Computed values

crystal, symmetry, case, theory, result
PdBaGeSi₂, "I4mm, #107", "neutral Pd antisite on the Si site, cell size N_atoms = 45", r2SCAN, mean radial displacement of the defect's first coordination shell (positive outward) 0.083 Å; greatest distance moved by any host atom 0.208 Å
In2Ga2P3As, Amm2, "Ti substituting for In, 1 in 8", r2SCAN, net spin magnetisation per cell 1 μ_B; highest spin moment of any atom 0.793 μ_B